Y<sub>4</sub>AgAl<sub>3</sub> (space group P4/mmm, no. 123)
functional: HSE06
remark: doubtful: it includes the strain energy of another functional's geometry
formation energy per atom: -0.46 eV atom⁻¹

CdZn<sub>2</sub>Te<sub>3</sub> (space group Imm2, no. 44), (010) face, 19.7 Å film
functional: HISS
remark: doubtful: it includes the strain energy of another functional's geometry
surface energy: 0.30 J/m2

Ca6Pd2Ge (space group P31m), neutral C interstitial, 27-atom cell, from the pure elements
functional: PET-MAD-S 1.6 (machine-learned potential)
defect formation enthalpy ΔH<sub>f</sub>: 0.93 eV

Mg6GeO8 (space group Fm-3m)
functional: MACE-MPA-0 (machine-learned potential)
incompressibility: 132 GPa

GaAlS<sub>2</sub>Se (space group Cm, no. 8), Cd-for-Al substitution, 1 in 6
functional: PBEsol
remark: doubtful
total magnetic moment per cell: 0.445 Bohr magnetons
maximum atom-resolved spin moment: 0.234 Bohr magnetons

2Ha-TaSe<sub>2</sub>, Ca-for-Ta substitution, 1 in 8
functional: HSE06+D3(BJ)
remark: doubtful: it includes the strain energy of another functional's geometry
substitution energy E<sub>sub</sub>: 0.97 eV

Ti<sub>8</sub>In<sub>2</sub>N<sub>4</sub>SeS (space group Imm2, no. 44)
functional: r2SCAN
V/N: 13.5 Å3/atom

RhAsS (space group P2<sub>1</sub>3, no. 198), (001) face, 5.8 Å film
functional: PET-OMat-S (machine-learned potential)
surface energy: 0.97 J/m2